* trigonal Mg<sub>2</sub>Al<sub>2</sub>Se<sub>5</sub> (P-3m1), isolated sheet, thickness 1 layer: mTASK VBM depth below vacuum 5.12 eV